vdW-DF2 run on MoReS3Te [Pm], sheet, 3 layers (remark: doubtful: the cells may differ in a second way, such as a distortion that only some of them made, so their differences needn't come from the stated change) finished: average DOS within approximately ±0.2 eV of the Fermi level = 0.635 states/eV per atom